When the (111) facet of Co6BSn2 (space group Fm-3m) (17.2 Å film) is calculated with PBEsol, the density of states within about 0.2 eV of the Fermi level is 1.162 states/eV per atom, the spin polarisation near the Fermi level is -38.54 % and the largest spin moment on one atom is 0.884 μB.

When the (001) surface of EuNiSi2 (space group Cmcm) (4.0 Å film) is calculated with PBEsol+U+SOC (remark: not the ground state), the density of states within about 0.2 eV of the Fermi level is 0.738 states/eV per atom, the largest spin moment on one atom is 6.715 μB and the largest orbital moment on one atom, in size is 0.040 μB.

When a (10-10) film of MgIr2Sn2 (about 12 Å thick (on the ordered crystal's own axes), with Co for the outermost Ir) is calculated with HSE06, the density of states within about 0.2 eV of the Fermi level is 0.299 states/eV per atom, the spin polarisation near the Fermi level is 1.88 % and the largest spin moment on one atom is 1.934 μB.

We ran WC on the (100) facet of CrLi2NaO4 (space group I-42m) (12.5 Å film) and found that its density of states within about 0.2 eV of the Fermi level is 0.428 states/eV per atom, its spin polarisation near the Fermi level is 100 % and its largest spin moment on one atom is 1.001 μB.